{"formula": "α-NiS", "case": "(10-10) surface, 11.8 Å film", "xc": "DFT-PBEsol", "average DOS within approximately ±0.2 eV of the Fermi level [states/eV per atom]": 0.683}
{"formula": "Ta5W", "sg": "Cmmm", "case": "(100) surface, 13.8 Å film", "xc": "DFT-PBEsol", "work function Φ [eV]": 4.84}